DFT results

| compound | case | theory | remark | transition level above valence band of amorphous In2O3 (+5/+4) [eV] | transition level above valence band of amorphous In2O3 (+4/+2) [eV] |
|---|---|---|---|---|---|
| N_O near the a-HfO$_{2}$/a-In$_{2}$O$_{3}$ interface | 2.3 Å into the a-In$_{2}$O$_{3}$ from interface 1 | HSE | one site in one model; the glass itself may hold the carrier; includes a wider rearrangement of the stack; this method missed its lab check | 1.77 | 1.91 |